Computed values

fifth intermediate in the aqueous cleavage of the Si-N bond of Si(NH2)3-NHSi(CH3)3 (a cluster model of SiCN) by acid hydrolysis with H3O⁺, 3 further explicit waters, etchant at 1 mol/L, associative path; at this point: adduct | ωB97M-V/SMD//B3LYP-D4 | WBI of the Si–N bond to the leaving group: 0.45 | central Si atomic charge (IAO): 1.73 e | q_IAO(leaving N): -0.91 e | Wiberg bond order (WBO) of the new silicon–oxygen bond: 0.69
first transition state in the aqueous cleavage of the Si-N bond of SiF2-NH in the ring SiF2NH(SiH2NH)2 (a cluster model of silicon nitride) by acid hydrolysis with H3O⁺, 3 further explicit waters, etchant at 1 mol/L, associative path; at this point: Si-O forms | ωB97M-V/SMD//B3LYP-D4 | WBI of the Si–N bond to the leaving group: 0.74 | central Si atomic charge (IAO): 1.94 e | q_IAO(leaving N): -1.20 e | Wiberg index of the developing Si···O bond: 0.18
first transition state in the aqueous cleavage of the Si-N bond of Si(OH)3-NHSiH3 (a cluster model of silicon nitride) by F⁻, no further explicit waters, etchant at 1 mol/L, associative path; at this point: Si-F forms | ωB97M-V/SMD//B3LYP-D4 | WBI of the Si–N bond to the leaving group: 0.75 | central Si atomic charge (IAO): 1.88 e | q_IAO(leaving N): -1.21 e | Wiberg index of the developing Si···F bond: 0.15
intermediate in the aqueous cleavage of the Si-N bond of Si(OH)3-NHBH2 (a cluster model of SiBN) by water, 3 further explicit waters, in pure water, associative path; at this point: adduct | ωB97M-V/SMD//B3LYP-D4 | WBI of the Si–N bond to the leaving group: 0.56 | central Si atomic charge (IAO): 1.84 e | q_IAO(leaving N): -0.91 e
the fifth intermediate in the aqueous cleavage of the Si-N bond of Si(NH2)F2-NH2 (a cluster model of silicon nitride) by H3PO4, 3 further explicit waters, etchant at 1 mol/L, associative path; at this point: adduct | ωB97M-V/SMD//B3LYP-D4 | WBI of the Si–N bond to the leaving group: 0.48 | central Si atomic charge (IAO): 1.90 e | q_IAO(leaving N): -0.76 e
third transition state for H2SO4-assisted hydrolysis of the Si–N bond in the silicon nitride cluster model Si(NH2)2(OH)-NHSiH3 in aqueous solution, 3 further explicit waters, etchant at 1 mol/L, its parts already together, associative path; at this point: H transfer | ωB97M-V/SMD//B3LYP-D4 | WBI of the Si–N bond to the leaving group: 0.61 | central Si atomic charge (IAO): 1.80 e | q_IAO(leaving N): -1.06 e
the seventh intermediate in the aqueous cleavage of the Si-N bond of Si(NH2)2(OH)-NHSiH3 (a cluster model of silicon nitride) by water (helped by H2PO4⁻), 3 further explicit waters, etchant at 1 mol/L, associative path; at this point: adduct | ωB97M-V/SMD//B3LYP-D4 | WBI of the Si–N bond to the leaving group: 0.44 | central Si atomic charge (IAO): 1.77 e | q_IAO(leaving N): -0.95 e
third transition structure along the Si–N scission pathway for the aqueous reaction of HF with silicon nitride modeled as a Si(OH)3-NHSiF3 cluster, 3 further explicit waters, etchant at 1 mol/L, associative path; at this point: Si-N breaks | ωB97M-V/SMD//B3LYP-D4 | WBI of the Si–N bond to the leaving group: 0.23 | central Si atomic charge (IAO): 1.94 e | q_IAO(leaving N): -1.02 e
second intermediate in the aqueous cleavage of the Si-N bond of Si(NH2)3-NHSiH3 (a cluster model of silicon nitride) by acetic acid, 3 further explicit waters, etchant at 1 mol/L, associative path; at this point: adduct | ωB97M-V/SMD//B3LYP-D4 | WBI of the Si–N bond to the leaving group: 0.69 | central Si atomic charge (IAO): 1.74 e | q_IAO(leaving N): -1.18 e | Wiberg bond order (WBO) of the new silicon–oxygen bond: 0.73
first TS in the aqueous-phase, H3PO4-promoted hydrolysis of the Si-N bond of SiCN modeled as the cluster Si(NH2)3-NHSi(CH3)3, 3 further explicit waters, etchant at 1 mol/L, associative path; at this point: Si-O forms | ωB97M-V/SMD//B3LYP-D4 | WBI of the Si–N bond to the leaving group: 0.80 | central Si atomic charge (IAO): 1.73 e | q_IAO(leaving N): -1.19 e | Wiberg index of the developing Si···O bond: 0.21
fifth transition state in the aqueous cleavage of the Si-N bond of Si(NH2)2F-NHSiH3 (a cluster model of silicon nitride) by HF, 2 further explicit waters, etchant at 1 mol/L, associative path; at this point: Si-N breaks | ωB97M-V/SMD//B3LYP-D4 (remark: the vibrations don't confirm a saddle) | WBI of the Si–N bond to the leaving group: 0.07 | central Si atomic charge (IAO): 1.89 e | q_IAO(leaving N): -1.01 e
the first intermediate in the aqueous cleavage of the Si-N bond of Si(CH3)2(NH2)-NHSiH3 (a cluster model of SiCN) by H3PO4, 3 further explicit waters, etchant at 1 mol/L, associative path; at this point: adduct | ωB97M-V/SMD//B3LYP-D4 | WBI of the Si–N bond to the leaving group: 0.76 | central Si atomic charge (IAO): 1.57 e | q_IAO(leaving N): -1.14 e | Wiberg bond order (WBO) of the new silicon–oxygen bond: 0.44
fourth transition state in the aqueous cleavage of the Si-N bond of Si(OH)3-NH2 (a cluster model of silicon nitride) by OH⁻, 3 further explicit waters, etchant at 1 mol/L, associative path; at this point: Si-N breaks | ωB97M-V/SMD//B3LYP-D4 | WBI of the Si–N bond to the leaving group: 0.19 | central Si atomic charge (IAO): 1.85 e | q_IAO(leaving N): -0.80 e
second transition state in the aqueous cleavage of the Si-N bond of Si(NHSiH3)2(OH)-NHSiH3 (a cluster model of silicon nitride) by HF2⁻ with NH4⁺, 3 further explicit waters, etchant at 1 mol/L, its parts already together, associative path; at this point: Si-N breaks | ωB97M-V/SMD//B3LYP-D4 | WBI of the Si–N bond to the leaving group: 0.13 | central Si atomic charge (IAO): 1.84 e | q_IAO(leaving N): -1.00 e
the first intermediate in the aqueous cleavage of the Si-N bond of Si(OH)2-NH in the ring Si(OH)2NH(SiH2NH)2 (a cluster model of silicon nitride) by F⁻, 3 further explicit waters, etchant at 1 mol/L, associative path; at this point: adduct | ωB97M-V/SMD//B3LYP-D4 | WBI of the Si–N bond to the leaving group: 0.68 | central Si atomic charge (IAO): 1.80 e | q_IAO(leaving N): -1.17 e | Wiberg bond order (WBO) of the new silicon–fluorine bond: 0.36
third transition state in the aqueous cleavage of the Si-N bond of Si(NH2)2F-NHSiH3 (a cluster model of silicon nitride) by water (helped by H2PO4⁻), 3 further explicit waters, etchant at 1 mol/L, associative path; at this point: H transfer | ωB97M-V/SMD//B3LYP-D4 | WBI of the Si–N bond to the leaving group: 0.80 | central Si atomic charge (IAO): 1.81 e | q_IAO(leaving N): -1.18 e
fourth transition state in the aqueous cleavage of the Si-N bond of Si(NH2)3-NHSi(NH2)3 (a cluster model of silicon nitride) by HF with H3O⁺, 3 further explicit waters, etchant at 1 mol/L, its parts already together, associative path; at this point: H transfer | ωB97M-V/SMD//B3LYP-D4 | WBI of the Si–N bond to the leaving group: 0.64 | central Si atomic charge (IAO): 1.76 e | q_IAO(leaving N): -1.20 e
fourth transition state in the aqueous cleavage of the Si-N bond of Si(NH2)3-NHSi(OH)3 (a cluster model of silicon nitride) by water (helped by H3PO4), 3 further explicit waters, etchant at 1 mol/L, associative path; at this point: Si-O forms | ωB97M-V/SMD//B3LYP-D4 | WBI of the Si–N bond to the leaving group: 0.79 | central Si atomic charge (IAO): 1.77 e | q_IAO(leaving N): -1.22 e | Wiberg index of the developing Si···O bond: 0.05
the first intermediate in the aqueous cleavage of the Si-N bond of Si(OSiH3)2(OH)-NHSiH3 (a cluster model of silicon oxynitride) by HF, 3 further explicit waters, etchant at 1 mol/L, associative path; at this point: adduct | ωB97M-V/SMD//B3LYP-D4 | WBI of the Si–N bond to the leaving group: 0.71 | central Si atomic charge (IAO): 1.86 e | q_IAO(leaving N): -1.17 e | Wiberg bond order (WBO) of the new silicon–fluorine bond: 0.48
the second transition state in the aqueous cleavage of the Si-N bond of Si(NH2)2(OH)-NHSiH3 (a cluster model of silicon nitride) by NH3, 3 further explicit waters, etchant at 1 mol/L, associative path; at this point: H transfer | ωB97M-V/SMD//B3LYP-D4 | WBI of the Si–N bond to the leaving group: 0.50 | central Si atomic charge (IAO): 1.72 e | q_IAO(leaving N): -1.02 e
second intermediate in the aqueous cleavage of the Si-N bond of Si(NH2)2F-NHSiH3 (a cluster model of silicon nitride) by HO2⁻ (keeping its O-O bond), 3 further explicit waters, etchant at 1 mol/L, associative path; at this point: adduct | ωB97M-V/SMD//B3LYP-D4 | WBI of the Si–N bond to the leaving group: 0.40 | central Si atomic charge (IAO): 1.79 e | q_IAO(leaving N): -0.98 e | Wiberg bond order (WBO) of the new silicon–oxygen bond: 0.68
intermediate in the aqueous cleavage of the Si-N bond of Si(NH2)3-NHCH3 (a cluster model of SiCN) by water, 3 further explicit waters, in pure water, associative path; at this point: adduct | ωB97M-V/SMD//B3LYP-D4 | WBI of the Si–N bond to the leaving group: 0.35 | central Si atomic charge (IAO): 1.72 e | q_IAO(leaving N): -0.62 e | Wiberg bond order (WBO) of the new silicon–oxygen bond: 0.58
the third transition state in the aqueous cleavage of the Si-N bond of Si(NH2)3-NHSi(NH2)3 (a cluster model of silicon nitride) by water, 3 further explicit waters, in pure water, associative path; at this point: Si-N breaks | ωB97M-V/SMD//B3LYP-D4 | WBI of the Si–N bond to the leaving group: 0.19 | central Si atomic charge (IAO): 1.73 e | q_IAO(leaving N): -0.98 e
the fourth intermediate in the aqueous cleavage of the Si-N bond of SiF2-NH in the ring SiF2NH(SiH2NH)2 (a cluster model of silicon nitride) by acid hydrolysis with H3O⁺, 3 further explicit waters, etchant at 1 mol/L, associative path; at this point: adduct | ωB97M-V/SMD//B3LYP-D4 | WBI of the Si–N bond to the leaving group: 0.71 | central Si atomic charge (IAO): 1.92 e | q_IAO(leaving N): -1.18 e | Wiberg bond order (WBO) of the new silicon–oxygen bond: 0.72